1. Ge2Si (No. 74), +2.25% shear strain between [001] and [100]: HSE06@PBE calculated smallest direct gap 0.902 eV
2. Zr2N2O (No. 139): HSE06@PBE calculated band gap 2.93 eV
3. ordered Sc0.75In0.25N (No. 123): RPBE formation energy -1.36 eV per atom
4. CoFe7 (No. 65), +3.6% shear strain between [010] and [001]: PET-OMat-S (machine-learned potential) energy relative to the unstrained cell 2.615 meV/atom, shear stress 2.046 GPa
5. NiCoCaAs2 (No. 119), -1% biaxial strain in the (110) plane: GGA-PBEsol density of states within about 0.2 eV of the Fermi level 0.768 states/eV per atom, spin polarisation near the Fermi level -29.35 %, largest spin moment on one atom 0.579 μB, energy relative to the unstrained cell 0.855 meV/atom, mean in-plane stress, positive in tension -0.924 GPa
6. Co2PtPd (Pmmm): DFT-LDA density of states within about 0.2 eV of the Fermi level 1.228 states/eV per atom, mean Fermi velocity 3.001 10⁵ m/s, spin polarisation near the Fermi level -67.24 %, largest spin moment on one atom 1.774 μB
7. Ni3Mn (No. 221), +0.8% biaxial strain in the (110) plane: DFT-LDA density 9.195 g/cm³, mean distance to the nearest neighbour 2.431 Å, shortest distance from Ni to its first shell of neighbours 2.431 Å, longest distance from Ni to its first shell of neighbours 2.463 Å, strain normal to the (110) plane -0.550 %
8. Ga3PSb2 (No. 119): GGA-PBEsol (remark: doubtful: the gap is so narrow that the bands may be crossed or inverted) calculated band gap 0.06 eV